First-principles data

DFT-r2SCAN run on C40 VSi2(0001) homojunction at an interfacial O coverage of 7 atoms nm⁻², written bottom/top, parallel close-packed rows (remark: an idealized interface; a lower structure may exist) finished: net Bader charge per area of the O = -11.2 e/nm²